1. BiSbTe3 [P2/m], N_i, ordered alloy: HSE (remark: this charge state isn't settled) N–Te nearest-neighbour bond length for charge -1 2.05 Å